Relaxed structures from a DFT study of these cases:
- N on O's site near the interface of amorphous HfO2 on amorphous InGaZn4O7
- N on O's site with added H near the interface of amorphous HfO2 on amorphous InGaZn4O7

They can include metastable forms and reference structures, such as a clean host or a free molecule. Learned potentials proposed many of the starting structures, and made any amorphous part.

A periodic cell (Ga11Hf40In11NO156Zn44, charge +5), relaxed in r2SCAN:
263
Lattice="11 0 0 0 11 0 0 0 26.5684" pbc="T T T"
O 4.426 8.571 0.118
O 2.947 6.471 0.638
O 10.94 7.143 0.612
In 1.551 2.489 0.818
O 6.802 8.981 0.914
O 9.708 9.541 0.864
Zn 0.186 10.797 1.023
Zn 7.323 7.094 1.094
O 6.154 5.544 1.291
Zn 2.821 8.365 1.332
O 1.367 4.448 1.43
Zn 5.821 1.757 1.478
O 1.813 9.916 1.593
In 7.981 10.541 1.59
O 5.123 10.934 1.587
Zn 4.383 5.935 1.935
O 10.845 1.572 1.989
Zn 10.107 8.015 2.182
O 7.734 1.435 2.328
Zn 3.293 10.964 2.274
O 2.607 1.784 2.477
O 5.268 3.274 2.522
Zn 5.58 9.121 2.469
O 8.839 4.062 2.615
Zn 6.87 4.277 2.623
Ga 9.274 2.307 2.768
O 8.407 7.236 2.757
O 4.27 7.8 2.784
Zn 1.483 5.145 3.16
Zn 0.938 1.713 3.68
In 3.674 3.173 3.739
O 3.405 5.44 3.655
O 6.992 9.932 3.654
O 0.083 6.254 3.893
In 8.913 5.633 4.038
O 10.212 9.033 3.965
O 3.849 10.459 4.169
O 1.66 3.424 4.406
Ga 3.685 7.157 4.416
Zn 5.659 0.063 4.486
O 9.867 1.746 4.523
Zn 8.135 8.629 4.487
O 6.965 4.769 4.562
O 2.123 8.205 4.657
Ga 0.328 7.812 4.845
Zn 10.025 10.805 4.809
O 4.993 1.93 4.96
O 1.098 0.193 5.121
Ga 2.545 9.929 5.276
Zn 6.379 3.192 5.398
Zn 0.694 4.608 5.617
O 8.061 7.087 5.616
O 9.739 4.782 5.815
O 4.827 7.259 5.842
Zn 6.345 6.003 6.003
Zn 9.403 2.887 6.141
O 8.794 10.144 6.203
Ga 0.967 1.335 6.611
O 5.776 10.712 6.64
Zn 4.409 1.385 6.668
O 5.207 4.329 6.739
O 10.968 7.831 6.655
O 7.626 2.203 6.751
O 1.868 5.725 6.754
Ga 7.59 0.3 6.931
O 0.312 2.985 6.953
Zn 5.017 8.801 6.988
O 2.939 9.338 7.037
Zn 3.542 4.993 7.195
In 9.23 6.394 7.188
O 2.636 1.037 7.337
Zn 10.185 9.392 7.598
O 10.737 0.376 7.675
Zn 1.795 7.582 7.692
O 7.368 5.455 7.968
Zn 0.918 4.477 8.195
In 6.36 3.585 8.407
O 5.006 1.976 8.457
Ga 2.33 10.486 8.502
O 10.439 5.514 8.675
O 5.932 8.345 8.721
O 7.492 0.015 8.806
Zn 5.528 0.145 8.819
O 9.129 7.99 8.845
O 2.651 4.104 8.893
O 0.935 9.265 8.956
O 3.148 7.145 9.111
Zn 3.15 2.276 9.246
O 9.843 2.717 9.291
Ga 10.947 1.052 9.353
O 3.91 10.426 9.527
In 6.569 6.42 9.642
O 1.707 0.918 9.781
Zn 4.284 8.493 9.892
O 5.253 4.819 10
Ga 9.941 6.622 10.022
In 7.609 9.184 9.959
Zn 7.879 1.145 10.418
O 7.123 2.9 10.436
N 9.946 3.386 10.365
In 3.209 5.532 10.401
O 9.856 0.391 10.682
O 8.412 5.93 10.839
In 0.17 9.107 10.907
O 10.923 3.125 11.077
O 3.807 2.134 11.157
O 0.342 6.976 11.15
O 6.586 7.787 11.251
Zn 5.39 3.307 11.395
Zn 8.288 4.122 11.438
O 9.163 8.737 11.425
O 7.058 10.759 11.476
In 3.416 0.086 11.595
O 4.285 9.138 11.797
O 2.142 4.684 12.001
O 1.661 9.94 12.068
O 3.969 6.599 12.159
Zn 10.45 1.261 12.282
Zn 2.361 2.809 12.28
Zn 8.302 7.154 12.457
Zn 2.663 8.229 12.5
Zn 8.61 10.134 12.62
Ga 5.303 7.794 12.684
Zn 0.674 5.781 12.827
O 1.054 1.616 13.112
Zn 6.194 0.086 13.221
O 5.111 3.998 13.202
O 8.346 4.027 13.34
O 4.307 0.508 13.502
Zn 3.491 5.177 13.478
O 9.1 0.886 13.599
O 6.655 6.898 13.682
O 9.642 6.58 13.791
O 1.632 7.322 13.766
O 10.312 9.701 13.859
Zn 1.036 10.744 13.894
O 6.558 1.891 14
Zn 6.578 4.932 13.964
O 7.291 9.685 14.178
Ga 8.273 2.379 14.256
O 2.885 2.931 14.27
O 0.207 4.442 14.286
Zn 10.879 7.955 14.403
O 4.584 8.371 14.584
Hf 4.764 2.411 14.752
Hf 1.033 2.75 15.009
O 2.159 9.821 15.121
Zn 4.079 10.305 15.104
Hf 9.483 5.136 15.213
O 3.131 5.709 15.265
Hf 6.667 8.026 15.449
Hf 9.007 10.255 15.361
O 9.405 2.987 15.633
O 0.596 0.945 15.74
O 7.48 5.145 15.67
Hf 2.651 7.671 15.678
O 8.582 8.288 16.009
O 4.999 3.871 16.127
O 4.811 0.92 16.161
O 0.727 7.708 16.216
O 7.926 0.728 16.283
O 1.8 3.42 16.749
O 10.341 9.856 16.747
O 5.998 9.445 16.776
O 5.803 6.885 16.896
Hf 3.344 4.758 17.037
O 9.772 5.915 17.035
Hf 1.354 10.431 17.043
O 3.122 9.17 17.199
Hf 8.975 2.105 17.481
Hf 6.566 4.99 17.505
Hf 6.068 0.349 17.604
O 3.217 6.719 17.574
Hf 10.239 7.887 17.569
O 7.481 3.269 18.049
Hf 4.72 8.225 18.038
O 2.168 0.882 18.087
O 10.34 3.532 18.192
O 10.435 0.966 18.371
O 4.834 4.629 18.529
Hf 1.05 2.425 18.559
O 0.581 9.243 18.717
O 7.782 0.705 18.804
O 7.73 6.037 18.818
O 8.823 8.735 18.893
O 5.069 10.124 18.908
O 2.324 4.084 19.143
O 5.334 1.722 19.201
Hf 9.547 5.144 19.23
O 0.18 6.604 19.168
Hf 9.448 10.629 19.636
O 5.609 7.568 19.773
Hf 4.252 3.436 20.086
Hf 7.688 7.75 20.286
O 8.669 3.642 20.392
Hf 1.642 5.639 20.361
Hf 4.457 0.133 20.5
O 0.675 2.132 20.533
Hf 7.242 2.094 20.452
Hf 1.254 8.941 20.547
O 2.694 7.474 20.642
O 2.509 10.474 20.582
O 9.026 1.156 20.902
O 10.866 4.713 20.872
O 8.957 6.449 21.002
O 3.397 1.839 21.051
O 5.944 3.591 21.097
O 10.931 10.436 21.066
O 8.39 9.578 21.248
O 3.461 4.923 21.323
O 6.227 0.593 21.424
Hf 10.046 2.784 21.635
Hf 4.694 7.442 21.657
O 4.741 9.535 21.791
Hf 1.656 0.899 21.867
O 0.019 7.944 22.033
O 6.718 8.056 22.148
O 1.359 5.845 22.45
O 7.776 2.564 22.649
O 5.755 5.95 22.573
Hf 10.096 5.977 22.621
Hf 6.58 10.076 22.73
O 1.617 3.066 22.875
O 1.621 9.663 22.93
Hf 9.928 9.891 22.861
O 10.873 1.136 22.996
Hf 6.512 4.143 23.035
Hf 2.841 4.497 23.246
O 10.234 3.963 23.29
O 3.598 7.395 23.363
O 8.222 5.49 23.5
Hf 1.555 7.665 23.503
O 4.61 3.473 23.634
O 8.299 10.875 23.573
O 2.601 0.878 23.682
O 8.921 8.198 23.718
Hf 7.102 7.133 24.086
O 5.729 0.59 24.206
O 6.07 8.925 24.499
Hf 0.43 2.482 24.559
O 10.958 6.725 24.556
Hf 7.723 1.493 24.677
O 10.801 9.688 24.738
O 2.437 5.714 24.842
Hf 4.106 1.84 24.859
Hf 1.881 10.428 24.923
O 7.176 3.56 25.002
Zn 9.089 4.144 25.012
O 9.506 2.067 25.173
O 5.613 6.072 25.188
O 2.158 8.435 25.303
O 2.376 2.952 25.443
Hf 3.938 7.135 25.444
Hf 9.853 8.132 25.678
O 3.658 0.018 25.814
O 10.941 4.127 25.791
O 8.171 7.073 25.898
O 0.875 0.89 26.009
Hf 5.546 10.168 26.097
O 7.246 0.394 26.325
Zn 5.895 4.375 26.285
O 5.1 2.578 26.399
Hf 1.072 5.674 26.417

A periodic cell (Ga11Hf40In11NO156Zn44, charge +5), relaxed in HSE06:
263
Lattice="11 0 0 0 11 0 0 0 26.5684" pbc="T T T"
O 4.419 8.565 0.099
O 2.938 6.473 0.612
O 10.936 7.134 0.584
In 1.55 2.478 0.822
O 9.711 9.534 0.847
O 6.797 8.978 0.901
Zn 0.198 10.791 1.019
Zn 7.32 7.083 1.072
O 6.137 5.538 1.283
Zn 2.813 8.372 1.297
O 1.368 4.442 1.405
Zn 5.83 1.732 1.452
In 7.986 10.528 1.541
O 1.801 9.902 1.632
O 5.093 10.921 1.575
Zn 4.377 5.978 1.919
O 10.863 1.575 1.974
Zn 10.12 8 2.165
O 7.763 1.404 2.285
Zn 3.277 10.954 2.317
O 2.603 1.777 2.473
O 5.301 3.219 2.543
Zn 5.581 9.134 2.454
O 8.837 4.048 2.589
Zn 6.863 4.28 2.611
Ga 9.281 2.297 2.727
O 8.416 7.219 2.737
O 4.256 7.827 2.777
Zn 1.504 5.158 3.132
O 3.429 5.452 3.636
Zn 0.93 1.731 3.698
In 3.682 3.161 3.706
O 6.978 9.931 3.65
O 0.096 6.286 3.859
In 8.932 5.615 3.999
O 10.21 9.034 3.953
O 3.825 10.471 4.229
O 1.683 3.451 4.345
Ga 3.692 7.166 4.405
Zn 8.137 8.603 4.417
Zn 5.646 0.051 4.509
O 9.867 1.739 4.478
O 6.99 4.757 4.544
O 2.135 8.204 4.697
Ga 0.331 7.829 4.833
Zn 10.026 10.804 4.805
O 4.97 1.94 4.982
O 1.081 0.193 5.172
Ga 2.52 9.93 5.324
Zn 6.382 3.186 5.396
Zn 0.71 4.598 5.591
O 8.074 7.089 5.591
O 9.751 4.79 5.761
O 4.856 7.287 5.813
Zn 6.359 6 5.956
Zn 9.419 2.887 6.087
O 8.811 10.157 6.212
Ga 0.94 1.305 6.688
Zn 4.408 1.369 6.687
O 7.651 2.202 6.748
O 5.273 4.334 6.74
O 1.951 5.673 6.664
O 0.028 7.887 6.659
O 5.8 10.71 6.655
Ga 7.62 0.311 6.947
O 0.33 2.987 6.85
Zn 5.11 8.791 6.986
In 9.245 6.404 7.136
O 2.884 9.295 7.09
Zn 3.566 4.877 7.173
O 2.63 0.996 7.368
Zn 1.887 7.449 7.546
Zn 10.146 9.394 7.599
O 10.654 0.468 7.735
O 7.437 5.422 7.971
Zn 0.91 4.34 8.2
In 6.397 3.595 8.411
O 5.04 1.99 8.457
O 10.556 5.619 8.515
Ga 2.435 10.456 8.54
O 5.957 8.291 8.729
O 7.529 10.997 8.809
Zn 5.587 0.179 8.856
O 2.715 4.12 8.867
O 9.111 7.945 8.858
O 3.008 7.225 9.198
O 0.747 9.63 9.182
Zn 3.205 2.302 9.299
Ga 0.128 0.538 9.493
O 4.006 10.381 9.533
In 6.654 6.392 9.625
O 0.125 2.971 9.772
O 1.885 0.878 9.886
Zn 4.329 8.454 9.907
O 5.277 4.845 9.989
Ga 9.963 6.503 9.965
In 7.646 9.173 9.971
Zn 7.948 1.172 10.403
O 7.212 2.941 10.426
In 3.211 5.55 10.388
N 10.682 3.801 10.542
O 9.819 0.487 10.737
O 8.454 5.85 10.834
O 0.311 6.864 11.149
In 0.222 8.925 11.108
O 3.888 2.129 11.186
O 6.645 7.746 11.226
Zn 5.431 3.339 11.392
O 7.084 10.766 11.447
O 9.183 8.739 11.453
In 3.416 0.075 11.574
O 10.138 3.347 11.589
Zn 8.235 4.12 11.623
O 4.361 9.145 11.813
O 2.156 4.658 11.976
O 3.988 6.602 12.145
O 1.709 9.896 12.124
Zn 10.388 1.452 12.303
Zn 2.429 2.787 12.303
Zn 8.344 7.142 12.447
Ga 5.357 7.766 12.639
Zn 2.78 8.263 12.645
Zn 8.651 10.201 12.592
Zn 0.686 5.747 12.86
O 1.064 1.627 13.096
Zn 6.176 0.049 13.181
O 5.113 4.004 13.207
O 4.287 0.488 13.493
O 8.237 4.039 13.524
Zn 3.499 5.18 13.466
O 9.113 0.902 13.663
O 6.659 6.916 13.68
O 9.648 6.562 13.806
O 1.614 7.319 13.771
O 10.306 9.696 13.861
Zn 1.018 10.767 13.902
O 6.532 1.855 13.964
Zn 6.505 4.961 14.08
O 7.29 9.684 14.175
O 2.894 2.933 14.282
O 0.185 4.424 14.314
Ga 8.219 2.338 14.362
Zn 10.863 7.951 14.437
O 4.537 8.356 14.597
Hf 4.765 2.393 14.743
Hf 1.043 2.744 15.003
O 2.141 9.819 15.139
Zn 4.062 10.3 15.103
Hf 9.45 5.127 15.231
O 3.118 5.711 15.255
Hf 8.987 10.27 15.347
Hf 6.659 8.024 15.458
O 0.601 0.951 15.736
O 9.369 3.005 15.689
O 7.459 5.289 15.736
Hf 2.632 7.667 15.701
O 8.567 8.302 16.015
O 5.014 3.879 16.101
O 4.804 0.926 16.162
O 0.707 7.722 16.238
O 7.913 0.768 16.272
O 1.802 3.416 16.747
O 10.317 9.87 16.739
O 5.979 9.457 16.77
O 5.771 6.914 16.919
Hf 3.345 4.754 17.015
Hf 1.327 10.432 17.046
O 9.759 5.921 17.058
O 3.085 9.16 17.229
Hf 8.962 2.124 17.519
Hf 6.559 5.031 17.543
Hf 6.059 0.355 17.602
O 3.202 6.708 17.566
Hf 10.207 7.901 17.57
Hf 4.698 8.243 18.045
O 2.153 0.883 18.08
O 7.477 3.31 18.059
O 10.337 3.537 18.213
O 10.431 0.976 18.372
O 4.814 4.625 18.517
Hf 1.048 2.43 18.55
O 0.518 9.271 18.738
O 7.777 0.72 18.799
O 7.723 6.067 18.842
O 8.792 8.754 18.889
O 5.064 10.136 18.904
O 2.318 4.085 19.135
O 5.329 1.725 19.203
Hf 9.54 5.157 19.236
O 0.17 6.616 19.174
Hf 9.454 10.63 19.631
O 5.599 7.584 19.776
Hf 4.24 3.438 20.077
Hf 1.635 5.65 20.34
Hf 7.682 7.762 20.29
O 8.661 3.647 20.399
Hf 4.447 0.14 20.493
O 0.678 2.141 20.53
Hf 7.231 2.097 20.468
O 2.683 7.484 20.627
Hf 1.244 8.953 20.553
O 2.5 10.485 20.57
O 9.022 1.164 20.893
O 10.862 4.717 20.862
O 3.391 1.842 21.043
O 8.959 6.461 20.997
O 5.931 3.599 21.089
O 10.926 10.446 21.073
O 8.398 9.581 21.245
O 3.446 4.927 21.303
O 6.214 0.588 21.416
Hf 10.05 2.784 21.618
Hf 4.686 7.461 21.652
O 4.727 9.544 21.789
Hf 1.65 0.906 21.858
O 0.009 7.959 22.033
O 6.706 8.072 22.144
O 1.348 5.857 22.428
O 7.737 2.557 22.644
O 5.747 5.965 22.565
Hf 10.094 5.969 22.603
Hf 6.556 10.086 22.737
Hf 9.901 9.895 22.848
O 1.613 3.077 22.887
O 1.643 9.659 22.908
O 10.872 1.144 22.988
Hf 6.496 4.154 23.024
Hf 2.833 4.515 23.22
O 10.22 3.962 23.27
O 3.578 7.382 23.347
O 8.211 5.497 23.482
Hf 1.538 7.671 23.493
O 4.591 3.488 23.632
O 8.279 10.879 23.569
O 2.593 0.887 23.668
O 8.899 8.216 23.72
Hf 7.095 7.138 24.075
O 5.715 0.59 24.197
O 10.944 6.723 24.533
O 6.049 8.924 24.49
Hf 0.42 2.48 24.557
Hf 7.703 1.502 24.66
O 10.812 9.666 24.706
O 2.425 5.713 24.825
Hf 4.087 1.849 24.853
Hf 1.876 10.43 24.892
O 7.163 3.566 24.982
Zn 9.079 4.144 24.99
O 9.488 2.073 25.154
O 5.603 6.08 25.175
O 2.158 8.441 25.284
Hf 3.925 7.136 25.421
O 2.362 2.934 25.465
Hf 9.85 8.127 25.657
O 3.648 0.017 25.789
O 10.93 4.127 25.77
O 8.171 7.067 25.881
O 0.867 0.877 25.992
Hf 5.526 10.167 26.089
O 7.222 0.394 26.308
Zn 5.88 4.378 26.265
O 5.095 2.575 26.385
Hf 1.065 5.66 26.398

A periodic cell (Ga11Hf40In11NO156Zn44, charge +5), relaxed in HSE06:
263
Lattice="11 0 0 0 11 0 0 0 26.5684" pbc="T T T"
O 4.421 8.566 0.092
O 2.936 6.472 0.613
O 10.932 7.141 0.602
In 1.553 2.493 0.803
O 6.794 8.974 0.912
O 9.701 9.544 0.865
Zn 0.184 10.807 1.02
Zn 7.325 7.082 1.091
O 6.14 5.538 1.29
Zn 2.815 8.374 1.298
O 1.363 4.447 1.402
Zn 5.824 1.743 1.459
O 1.809 9.921 1.583
In 7.97 10.53 1.565
O 5.107 10.924 1.569
Zn 4.373 5.966 1.922
O 10.854 1.586 1.976
Zn 10.094 8.02 2.175
O 7.755 1.409 2.304
Zn 3.28 10.971 2.281
O 2.604 1.796 2.456
O 5.285 3.24 2.531
Zn 5.573 9.132 2.466
O 8.83 4.048 2.63
Zn 6.858 4.283 2.631
Ga 9.276 2.297 2.754
O 8.416 7.208 2.76
O 4.249 7.818 2.773
Zn 1.497 5.135 3.134
O 3.414 5.445 3.639
Zn 0.935 1.729 3.676
In 3.679 3.165 3.716
O 6.979 9.922 3.66
O 0.1 6.216 3.935
In 8.915 5.613 4.045
O 10.213 9.013 3.972
O 3.832 10.463 4.18
O 1.68 3.434 4.384
Ga 3.678 7.163 4.401
Zn 5.643 0.052 4.506
O 9.874 1.736 4.503
Zn 8.133 8.608 4.47
O 6.965 4.76 4.565
O 2.117 8.2 4.674
Zn 10.027 10.794 4.819
Ga 0.325 7.795 4.853
O 4.973 1.943 4.969
O 1.097 0.194 5.126
Ga 2.534 9.925 5.287
Zn 6.375 3.188 5.42
Zn 0.692 4.617 5.596
O 8.066 7.073 5.619
O 9.727 4.773 5.819
O 4.833 7.275 5.813
Zn 6.337 6.005 5.981
Zn 9.412 2.873 6.127
O 8.794 10.152 6.213
Ga 0.968 1.325 6.619
O 5.775 10.715 6.65
Zn 4.4 1.392 6.674
O 7.631 2.189 6.744
O 10.965 7.824 6.659
O 5.216 4.342 6.759
O 1.872 5.708 6.76
Ga 7.589 0.298 6.942
O 0.328 2.981 6.926
Zn 5.013 8.792 6.994
O 2.929 9.336 7.047
Zn 3.536 4.968 7.226
In 9.221 6.375 7.188
O 2.632 1.02 7.338
Zn 10.175 9.381 7.603
O 10.733 0.38 7.679
Zn 1.795 7.569 7.688
O 7.376 5.445 7.999
Zn 0.913 4.468 8.182
In 6.345 3.602 8.426
O 5.004 1.989 8.459
Ga 2.326 10.485 8.515
O 10.445 5.53 8.665
O 5.927 8.338 8.731
O 7.479 0.002 8.813
Zn 5.516 0.153 8.812
O 9.107 7.983 8.847
O 2.647 4.109 8.916
O 0.915 9.29 8.976
O 3.118 7.156 9.148
Zn 3.146 2.275 9.263
O 9.869 2.732 9.294
Ga 10.947 1.036 9.357
O 3.904 10.429 9.539
In 6.581 6.425 9.647
O 1.701 0.925 9.775
Zn 4.287 8.496 9.898
O 5.253 4.839 10.008
Ga 9.932 6.626 10.009
In 7.612 9.187 9.969
Zn 7.876 1.148 10.414
O 7.114 2.906 10.433
N 9.958 3.379 10.361
In 3.212 5.54 10.412
O 9.842 0.443 10.692
O 8.418 5.934 10.843
In 0.2 9.077 10.923
O 10.944 3.172 11.05
O 0.324 6.968 11.147
O 3.806 2.117 11.172
O 6.601 7.79 11.243
Zn 5.38 3.31 11.397
Zn 8.287 4.125 11.43
O 9.187 8.755 11.415
O 7.071 10.76 11.482
In 3.439 0.076 11.611
O 4.306 9.141 11.805
O 2.163 4.694 12.011
O 1.679 9.94 12.065
O 3.988 6.608 12.163
Zn 10.45 1.266 12.3
Zn 2.369 2.816 12.292
Zn 8.336 7.157 12.458
Zn 2.694 8.239 12.53
Zn 8.626 10.14 12.62
Ga 5.325 7.793 12.678
Zn 0.683 5.779 12.841
O 1.056 1.621 13.12
Zn 6.22 0.103 13.231
O 5.125 3.999 13.211
O 8.351 4.025 13.335
O 4.327 0.506 13.51
Zn 3.511 5.184 13.484
O 9.103 0.893 13.62
O 6.68 6.914 13.677
O 9.664 6.576 13.805
O 1.638 7.327 13.771
O 10.319 9.711 13.867
Zn 1.045 10.746 13.902
O 6.569 1.9 14.028
Zn 6.596 4.944 13.964
O 7.314 9.697 14.186
Ga 8.28 2.392 14.261
O 2.894 2.925 14.278
O 0.208 4.43 14.301
Zn 10.887 7.963 14.417
O 4.601 8.37 14.58
Hf 4.772 2.415 14.761
Hf 1.045 2.744 15.013
O 2.173 9.819 15.12
Zn 4.093 10.306 15.118
Hf 9.49 5.134 15.225
O 3.125 5.71 15.27
Hf 6.68 8.045 15.444
Hf 9.02 10.267 15.373
O 9.397 2.989 15.643
O 0.609 0.944 15.75
O 7.49 5.148 15.674
Hf 2.659 7.67 15.68
O 8.593 8.307 16.014
O 4.997 3.884 16.131
O 4.819 0.933 16.172
O 0.741 7.72 16.226
O 7.931 0.721 16.313
O 1.809 3.413 16.753
O 6.005 9.457 16.773
O 10.356 9.86 16.756
O 5.823 6.902 16.892
Hf 3.344 4.761 17.041
O 9.778 5.926 17.038
Hf 1.367 10.418 17.041
O 3.145 9.171 17.184
Hf 8.968 2.118 17.494
Hf 6.562 5 17.501
Hf 6.073 0.357 17.61
O 3.238 6.727 17.566
Hf 10.252 7.894 17.577
O 7.479 3.29 18.031
Hf 4.736 8.231 18.03
O 2.159 0.873 18.092
O 10.344 3.537 18.186
O 10.419 0.976 18.387
Hf 1.047 2.418 18.549
O 4.831 4.63 18.529
O 0.615 9.224 18.708
O 7.775 0.729 18.825
O 7.733 6.044 18.819
O 8.838 8.742 18.907
O 5.078 10.127 18.907
O 2.325 4.083 19.135
O 5.333 1.722 19.213
Hf 9.544 5.144 19.229
O 0.177 6.596 19.173
Hf 9.43 10.644 19.648
O 5.614 7.576 19.774
Hf 4.247 3.432 20.082
Hf 7.692 7.746 20.284
O 8.676 3.623 20.38
Hf 1.637 5.631 20.363
Hf 4.456 0.131 20.498
O 0.678 2.127 20.526
Hf 7.233 2.095 20.484
Hf 1.252 8.94 20.55
O 2.512 10.467 20.593
O 2.684 7.463 20.655
O 9.019 1.153 20.929
O 10.861 4.708 20.866
O 3.394 1.832 21.045
O 8.956 6.439 20.996
O 5.936 3.6 21.095
O 10.923 10.425 21.056
O 3.432 4.893 21.327
O 8.38 9.58 21.253
O 6.216 0.585 21.428
Hf 10.059 2.778 21.622
Hf 4.696 7.455 21.657
O 4.749 9.532 21.787
Hf 1.655 0.899 21.864
O 0.016 7.935 22.03
O 6.721 8.048 22.143
O 1.346 5.832 22.448
O 7.737 2.562 22.649
O 5.74 5.957 22.574
Hf 10.091 5.967 22.61
Hf 6.588 10.066 22.723
O 1.588 3.046 22.867
O 1.598 9.658 22.926
Hf 9.927 9.893 22.862
O 10.872 1.122 22.992
Hf 6.491 4.152 23.035
Hf 2.816 4.474 23.245
O 10.216 3.957 23.274
O 3.59 7.406 23.355
O 8.213 5.495 23.491
Hf 1.548 7.655 23.493
O 4.591 3.474 23.63
O 8.294 10.876 23.573
O 2.606 0.865 23.669
O 8.913 8.211 23.724
Hf 7.102 7.135 24.088
O 5.725 0.59 24.205
O 10.95 6.727 24.547
O 6.073 8.927 24.487
Hf 0.41 2.475 24.555
Hf 7.705 1.493 24.663
O 10.797 9.689 24.739
O 2.426 5.719 24.822
Hf 4.1 1.832 24.851
Hf 1.874 10.425 24.909
O 7.162 3.561 24.992
Zn 9.077 4.139 24.999
O 9.489 2.073 25.162
O 5.608 6.076 25.181
O 2.149 8.433 25.288
O 2.365 2.951 25.423
Hf 3.929 7.132 25.424
Hf 9.851 8.133 25.67
O 3.653 0.012 25.796
O 10.936 4.13 25.77
O 8.172 7.072 25.893
O 0.875 0.896 25.996
Hf 5.538 10.164 26.089
O 7.233 0.39 26.314
Zn 5.882 4.373 26.278
O 5.086 2.575 26.388
Hf 1.062 5.676 26.397
